Computed values

With r2SCAN, we obtain for orthorhombic SrCu2O2 (112) [Immm, No. 71] a surface energy of 0.44 J/m2.